Computed values

| Crystal | System | Functional | Remark | C_Q(¹⁷O) [MHz] |
|---|---|---|---|---|
| a-InGaZnO4 obtained at a quenching rate of 3 K ps⁻¹ | O atom (bonded to 1 In, 1 Ga and 2 Zn; 3.88 Å from the defect) at interstitial H (charge +1; as a hydroxyl; nearest metals Zn at 2.4 Å, Zn at 2.5 Å, In at 2.7 Å, Ga at 2.7 Å and Zn at 2.8 Å) | LAK on r2SCAN geometries | such values missed their lab check; a learned potential made the glass; includes a lasting rearrangement of the glass | 1.71 |